First-principles data

triclinic C4H6Cl10Ge4 (P-1) by RS-DDH => theoretical lowest direct band-gap energy E_dir 6.986 eV
wurtzite AlN (P63mc), +3.38% shear strain between [11-20] and [1-100] by HSE06 => theoretical bandgap energy 5.61 eV [lab value: unstrained AlN (wurtzite, P63mc): band gap 6.2 eV (300 K, direct)]
monoclinic Na5AgAs2S8 (Pm), ε_[010] = -0.75%, uniaxial by r2SCAN (remark: doubtful) => directional harmonic mean hole mass ⟨1/mh*⟩⁻¹ 1.488 m₀
CaPdSn (P21/c) by PBEsol => minimum optical phonon frequency ω_min at the Γ point (imaginary modes negative) 39.24 cm^-1